Simulation summary

## one adsorbed F atom on an Al(111) substrate
r2SCAN+rVV10 results
nearest-neighbour distance to Al at the saddle point for the most facile hop: 1.76 angstrom
vertical distance above the clean surface's outermost atom at the saddle of the minimum-barrier hop: 1.53 angstrom
unsigned Hirshfeld spin moment of the adatom in the transition state for the easiest hop: 0.00 Bohr magnetons